Calculated properties

compound; space group; case; measured; method; remark; result
Ag₂U; Cmcm; -; -; rVV10; -; "density of states within about 0.2 eV of the Fermi level 1.820 states/eV per atom; spin polarisation near the Fermi level 58.56 %; largest spin moment on one atom 2.482 μB"
MnMoV₆; Cmmm; -; -; OFR2; -; density of states within about 0.2 eV of the Fermi level 1.129 states/eV per atom
FeV₄O₄; I4/m; -; -; DFT-PBEsol; doubtful; volume 9.8 Å³ per atom
A15 IrCr₃; -; -; -; PBEsol+DMFT; -; "largest lasting moment of a d shell in the paramagnet 0.453 μB; largest instantaneous moment of a d shell 2.054 μB; mass enhancement of the quasiparticles 1.422"
Pt₃Ir₃Cr₂; Fmmm; -; -; PBEsol+DMFT; -; "largest lasting moment of a d shell in the paramagnet 2.264 μB; largest instantaneous moment of a d shell 2.922 μB"
Pt₄CoGe₃; I4/mmm; -; -; DFT-HSE06; -; "density of states within about 0.4 eV of the Fermi level 0.313 states/eV per atom; largest spin moment on one atom 2.219 μB"
C13H9NSe; P212121; -; -; r2SCAN+D3(BJ); without LO-TO splitting; highest zone-center phonon 3207 cm⁻¹
TiSr₃GeO₇; I4mm; -; -; MACE-MPA-0+D3(BJ) (machine-learned potential); -; lowest optical phonon at the zone centre (negative if imaginary) 91.45 cm⁻¹
InPd₂AgAu; R3m; -; -; PBEsol+DMFT; -; "largest lasting moment of a d shell in the paramagnet 0.018 μB; largest instantaneous moment of a d shell 0.635 μB; mass enhancement of the quasiparticles 1.024"
CV2; P-3m1; +2% biaxial strain in the (11-20) plane, other dimensions held; unstrained VC0.5 (alloy, orthorhombic, Pbcn): band gap 0 eV (a metal, no gap); DFT-HSE06; -; computed band gap 0.00 eV
Ga₂Mn₂Si; P3̄m1; -; -; DFT (LDA); -; volume 13.3 Å³ per atom
AlCuOSe; P4/nmm; -; -; TPSS; -; density of states within about 0.2 eV of the Fermi level 0.227 states/eV per atom
Ge₂Bi₂S₂Te₃; R3m; (0001)-plane biaxial strain: +0.8%; -; r2SCAN+rVV10; -; "lattice constant a 4.163 Å; lattice constant c 51.31 Å; density 6.534 g/cm³; mean distance to the nearest neighbour 2.836 Å; shortest distance from S to its first shell of neighbours 2.580 Å; longest distance from S to its first shell of neighbours 2.730 Å"
NaIF; I4/mmm; -; -; B1WC; -; computed smallest direct gap 1.605 eV
Cu₉Ni; Cm; -; -; DFT-r2SCAN; -; "shortest distance from Cu to its first shell of neighbours 2.493 Å; longest distance from Cu to its first shell of neighbours 2.557 Å"
Al₄SeS₃; Cm; -; -; PET-MAD-S 1.6+D3(BJ) (machine-learned potential); -; "shear modulus (Hill average) 18.91 GPa; Young's modulus (Hill average) 47.97 GPa; Poisson's ratio (Hill average) 0.269"
Zr₃HfSe₈; P4̄m2; -; -; DFT-r2SCAN; -; formation energy -1.27 eV per atom
Au₂SiSe₂S; Cmc2₁; -; -; DFT-PBEsol; -; volume 25.2 Å³ per atom
ZnCu₂SiS₂Se₂; Fmm2; -; -; MACE-MPA-0 (machine-learned potential); -; "shear modulus (Hill average) 26.47 GPa; Young's modulus (Hill average) 70.33 GPa; Poisson's ratio (Hill average) 0.328; longitudinal speed of sound in a polycrystal 4.764 km/s; transverse speed of sound in a polycrystal 2.408 km/s; elastic Debye temperature 295.5 K"
BiAuBaSe₃; P2₁/m; -; -; PET-OMat-S (machine-learned potential); without LO-TO splitting; highest zone-center phonon 177 cm⁻¹
V₃Ti₃C₄; P3m1; -; -; optPBE-vdW; -; volume 11.5 Å³ per atom
Al₃CoNi₂; Cmmm; with the lattice vectors of Ru₂CoAl₃; -; BEEF-vdW; -; magnetic moment 0.12 μB per atom
PN2Cl5; P1; at 1.5 GPa; -; r2SCAN+D4; doubtful; electron effective mass 4.03 electron masses
Al₂PtCa; Cmcm; with the lattice vectors of BaPtAl₂; -; DFT-PBEsol; -; computed band gap 0.00 eV
Sn₂In₃Au₄Sb; P3m1; -; -; SevenNet-l3i5 (machine-learned potential); -; "shear modulus (Hill average) 6.09 GPa; Young's modulus (Hill average) 17.71 GPa; elastic constant C11 70.58 GPa; elastic constant C12 59.09 GPa; elastic constant C13 59.16 GPa; elastic constant C33 82.35 GPa"
NiCo₆Ti₅; Immm; at 1.5 GPa; -; MS-PBEl; -; density of states within about 0.4 eV of the Fermi level 0.737 states/eV per atom
Fe4IrPdGe2; P-4m2; -; -; rev-vdW-DF2; -; computed band gap 0.00 eV
ZrMgTe₂; P6₃/mmc; at 1 GPa; -; DFT (LDA); doubtful: the gap is so narrow that the bands may be inverted; hole mass (harmonic mean over directions) 0.912 m_e
MnBPb; P21/m; -; -; DFT-r2SCAN; -; mean distance from the Pb site to its first shell of neighbours 3.060 Å
TeS; P1; at 1.5 GPa; -; DFT-PBEsol; -; volume 24.5 Å³ per atom
LaCoZn3; Pm-3m; at 15 GPa; -; WC; doubtful; largest spin moment on one atom 0.000 μB
In₄SeS; Amm2; (001)-plane biaxial strain: +1.5%; -; DFT-r2SCAN; -; "lattice constant a 6.119 Å; lattice constant b 4.098 Å; lattice constant c 12.60 Å; density 5.993 g/cm³; mean distance to the nearest neighbour 2.831 Å; shortest distance from In to its first shell of neighbours 2.795 Å"